First-principles data

| compound | space group | system | method | result |
|---|---|---|---|---|
| GeSi2N4 | Pm | - | LDA | calculated band-gap energy 3.70 eV |
| trigonal PtSeTe | P3m1 | (11-20)-oriented surface, slab thickness = 5.9 Å | PBEsol | electronic density of states near the Fermi level (within about 0.2 eV) 0.346 states/eV per atom |
| triclinic Hf4AgZnAlGa5 | P-1 | - | PBE | volume per atom 17.3 A^3/atom |
| Sc3InN4 | C2/m | (010) surface, 8.1 Å film | PBE | mean nearest-neighbour distance 2.152 Å; film thickness measured between the outermost atomic centers 6.509 Å; min. internuclear distance 2.047 Å |